Compound  Symmetry  Case  Method  Remark  Formation energy E<sub>f</sub> [eV]
NiCu11Sn4  Pmm2  neutral C interstitial, 32-atom cell, from the pure elements  AM05  doubtful: it includes the strain energy of another functional's geometry  2.91